DFT results

O interstitial in amorphous In-Ga-O (In:Ga = 1:5) (at a site where it rests at charge 0 as a peroxide ion, with O bonded to Ga at 1.91 Å, Ga at 2.04 Å, and O bonded to Ga at 2.08 Å, Ga at 2.21 Å, Fermi level at the conduction band minimum, against ½O2) was studied in DD-PBE0 (remark: a learned potential made the glass; not checked against measurements, and a related check on crystals missed; one site in one model; includes a lasting rearrangement of the glass), where its E_f (q = 0) equals 0.69 eV and its E_f (q = -2) equals -2.74 eV.

Sn_Ta substitutional defect in amorphous Ta50N32O18 (mean over sites) was studied in RPBE on r2SCAN geometries (remark: not checked against measurements; a learned potential made the glass; some hops differ from the host atom's; sites were chosen for an easy hop of the host's atom), where its binding energy to a neighboring Ta vacancy (positive = attractive) equals 0.39 eV.

Within ωB97X-D3(BJ), gaseous ZrHCl3⁻ (doublet, anion of: trichlorohydridozirconium) is found to have a zero-point vibrational energy of 0.226 eV, a lowest normal-mode frequency (harmonic) of 70 1/cm and a harmonic wavenumber of the highest-frequency mode of 1572 1/cm.

Within transition-state theory on ωB97M-V//r2SCAN+rVV10, the reaction N-H* + Hf(NMe2)4 → N-Hf(NMe2)3* + HNMe2 (Hf(NMe2)4 = tetrakis(dimethylamido)hafnium) on β-Si3N4(0001) with 6.0 OH/nm² and 6.0 NH/nm² (1.50 nm² cell, gas at 10 Pa) (remark: r2SCAN+rVV10 missed its lab check on sticking probabilities; an upper limit; from a constrained structure, not a true saddle; the slab has a lower form; with estimated vibrations) is found to have a log10 k_fwd (k_fwd in s⁻¹, adsorbed reactant) at 250 °C of 7.6.

the gas-phase reaction GeMe3(CF3) → GeMe2(CF3) + Me was studied in PBE0-D3(BJ), where its Ge-C bond distance to the departing ligand in the reactant complex equals 1.941 Å, its Wiberg-Mayer bond order to the leaving group (total) equals 0.93, its relaxed force constant of the bond that breaks equals 266 N/m, its Q_Bader(L), L = leaving ligand, reactant geometry equals -0.36 e and its vertical electronic dissociation energy (unrelaxed fragments) equals 381 kJ/mol.

Within DFT-r2SCAN, an In atom (bonded to 5 O at 2.09 to 2.19 Å) in non-crystalline In–Ga–Zn oxide with [In]:[Ga]:[Zn] = 1:1:4 (defect-free, quenched sample 3) (remark: such values missed their lab check, which had only other elements; a learned potential made the glass) is found to have a ¹¹⁵In quadrupolar coupling constant C_Q of -130 MHz and a quadrupolar asymmetry parameter η_Q of 0.37.

Within r2SCAN + Landauer transport, the fcc Ir(111) / 3.5 O atoms per nm² / fcc Ir(111) junction (listed from the bottom up, close-packed rows parallel, the two leads aligned) (remark: this method missed its lab check on sharp joins of pure metals; an idealized interface) is found to have a RA product of 0.274 fΩ m², a mean electron reflectance of 34.2 % and an areal Landauer conductance of 1.247 ×10¹⁵ S/m².

Within r2SCAN+rVV10//rev-vdW-DF2, the fragmentation of adsorbed Mo(PF3)2 into Mo(PF3) and PF3 adspecies on Si-terminated t-MoSi2(112) (remark: this method puts whole depositions too far uphill) is found to have a Δ_rE for separately adsorbed species of 1.39 eV.